DFT results

r2SCAN on HSE06 geometries run on monoclinic ZrO2 (P21/c), N_{O}–Cl_{O} pair, charge -1, spin 1/2, on the O site with 4 Zr at a mean 2.21 Å and the O site with 3 Zr at a mean 2.09 Å, about C1 symmetry, nucleus: Zr with 7 O at 2.04 to 2.31 Å, 3.27 Å from the atom with the most spin (remark: hardly checked against measurements for such a metal; the orbital term is left out, and may be large; the isotropic part lacks core polarization; in a test radical the isotropic part was over 25% off the all-electron value) finished: axial ⁹¹Zr hyperfine coupling b (A∥ = a + 2b) = -0.68 MHz